* fct PtCo, Ir at the Pt position (Ir_Pt), with 12.5% iridium: TM density of states within about 0.4 eV of the Fermi level 1.065 states/eV per atom, spin polarisation near the Fermi level -43.28 %, net spin moment of the cell 18.28 μB, largest spin moment on one atom 1.918 μB
* tantalum niobium tungsten carbide Ta2NbWC3 (space group R3m), Cr at the Nb position (Cr_Nb), 1 out of 4: r²SCAN density of states within about 0.4 eV of the Fermi level 0.379 states/eV per atom, spin polarisation near the Fermi level 4.62 %, net spin moment of the cell 1.814 μB, largest spin moment on one atom 2.190 μB
* calcium palladium silver antimonide Ca2Pd3AgSb4 (space group P-4m2), neutral vacancy on the Ca sublattice (V_Ca), 30 atoms per supercell: r²SCAN density of states within about 0.4 eV of the Fermi level 0.429 states/eV per atom
* Sc6HfZr (space group Pmm2): HSE06 density of states within about 0.4 eV of the Fermi level 1.147 states/eV per atom, energy of mixing from Sc3Zr and Sc3Hf in the Pmmn structure 0.429 meV/atom